CaAuInGa (C2/m); DFT-LDA (remark: doubtful: it includes the strain energy of another functional's geometry); formation enthalpy: -0.63 eV atom⁻¹